Calculated properties

Task: estimate the r2SCAN result for Sr<sub>2</sub>LaF<sub>8</sub> in Immm.
Answer: average on-site IFC (Sr) 120 N/m, average on-site IFC (La) 152 N/m and average on-site IFC (F) 73 N/m